Simulation summary

compound; case; functional; remark; shortest H···O hydrogen-bond distance (surface O-H donor) [Å]
2,2,6,6-tetramethyl-3,5-heptanedione (enol) adsorbed on amorphous SiO2 with 2.1 OSiMe3 and 2.1 OH per nm²; molecular adsorption, coverage 0.69 nm⁻²; r2SCAN+rVV10; "distant slab atoms move, so it may depend on the cell's size; one small patch, and a learned potential made the glass; the surface is metastable, as it has a lower form; at best metastable, as a reacted form is lower in r2SCAN+rVV10"; 1.70